Simulation summary

AlScGa₄In₂O₁₂ (space group P1)
functional: PBE0+D3(BJ)-ATM
remark: doubtful: it includes the strain energy of another functional's geometry
mixing enthalpy with respect to Cm InGa₂AlO₆ and Cm InGa₂ScO₆: 5.586 meV/atom